HSE06 run on ordered Hf0.5Zr0.5O2 [P21], yttrium substitutional on hafnium, atomically ordered alloy (remark: not checked against measurements) finished: maximum stable charge state = 1 e, lowest charge state that is stable = -1 e
PBEsol ΔSCF on HSE06 geometries run on model structure 2 for the SiO2-on-Si(001) system, O atom (bonded to 2 Si at 1.63 to 1.65 Å with an angle of 143°; 4.8 Å from the defect's centre; 0.6 Å into the amorphous SiO2 from the interface) at a regular Si-Si bond with added S (charge 0; 1.6 Å into the Si from the interface) in a stack (remark: atoms' shifts narrowly missed their lab check; one small model of the interface; the passivant doesn't stay bonded at the defect; the named bond stays whole, and another breaks) finished: O 1s chemical shift from the average binding energy in the bulk-like region of the amorphous SiO2 in the absence of the defect = -0.88 eV, initial-state component of the O 1s binding-energy shift, referenced to the average peak position inside the pristine a-SiO2 = 0.07 eV, core-hole screening part of the oxygen 1s XPS peak shift from the mean position inside the defect-free amorphous SiO2 layer = -0.95 eV
r²SCAN+rVV10 run on unsupported 3-cation-layer HfO2 (201) slab cleaved from the antipolar Pbca phase, pristine surface, indexed using lattice parameters 10.0, 5.2 and 5.0 Å (remark: not checked against measurements; the film left that phase as it relaxed, and what it became depends on the search) finished: effective coordination number (ECoN) of cation layer 1, counted from the surface (average of the two surfaces) = 4.9, effective coordination number (ECoN) of cation layer 2, counted from the surface (average of the two surfaces) = 6.3
LAK on r²SCAN geometries run on amorphous In-Ga oxide (In:Ga = 1:2), Ga atom (bonded to 4 O; 3.15 Å from the defect) at interstitial H (charge +1; as a hydroxyl; nearest metals Ga at 2.4 Å, Ga at 2.5 Å, In at 2.6 Å, In at 2.9 Å and In at 3.1 Å) (remark: such values missed their lab check; a learned potential made the glass) finished: ⁷¹Ga quadrupole coupling constant (C_Q) = 20.9 MHz
ωB97M-V//ωB97X-D3(BJ) run on the gas-phase dissociation FeF3⁻ → FeF2⁻ + F (remark: not checked against measurements; unsure, as CCSD(T) disagrees) finished: D(0 K) = 5.38 eV
r2SCAN run on a-InGaZnO4 (cooling rate 270 K/ps), Zn atom (bonded to 6 O; to 5 O without the defect; 2.98 Å from the defect) at interstitial H (charge -1; as H on metal; nearest metals Ga at 1.6 Å, Ga at 2.2 Å, In at 2.2 Å, Ga at 2.8 Å and Zn at 3.0 Å) (remark: not checked against measurements; a learned potential made the glass; usually not the lowest form at this charge; without the cell's charged background, about 0.2 eV higher per unit of positive charge; with the core hole its sign may differ) finished: Zn 1s binding energy shift in the initial-state approximation, relative to the Zn mean in the pristine film = -0.46 eV, initial-state ΔBE(Zn 1s) vs. the same atom without the defect = -0.15 eV
ωB97M-V/C-PCM//B3LYP-D4 run on rupture of the Si–N bond of Si(NHSiH3)3-NH2 (a molecular model of silicon nitride) by a water molecule aided by the H2PO4⁻ anion under aqueous conditions, explicit solvation by 3 further H2O, 1 mol dm⁻³ etchant, by an associative mechanism (remark: this method missed its lab check) finished: free energy of the pre-reaction complex with respect to the isolated reactants at 25 °C = 29.6 kJ mol⁻¹, free energy of TS1 (Si–O formation with H transfer) relative to the isolated reactants at 25 °C = 52.9 kJ mol⁻¹, ΔG of the adduct intermediate with respect to the separate reactants at 25 °C = 7.5 kJ mol⁻¹, relative Gibbs energy of the post-reaction complex (25 °C, separated reactants as zero) = -40.8 kJ mol⁻¹
transition-state theory on r²SCAN+rVV10 run on methylated amorphous SiO2 (a model of SiOCH), with 2.8 Si-CH3 and 1.4 OH per nm², carrying the product of O-H* + Ru(PhEt)(Et-chd) → O-Ru(PhEt)(Et-chd·H)*, reaction Ru(PhEt)(Et-chd·H)* + H2 → RuH(PhEt)(Et-chd·H)* + H* (with that H on an atom that held the fragment), 1.45 nm² periodic slab, gas held at 10 Pa (remark: not checked against measurements; a lower path may exist; one patch of a glass that a learned potential made; the slab may have a lower form) finished: log10 of the frequency factor for reaction of the adsorbed molecule in s⁻¹ at 250 °C = 9.7, log k (base 10, k in s⁻¹) for the surface reaction from the adsorbed state at 250 °C = -1.6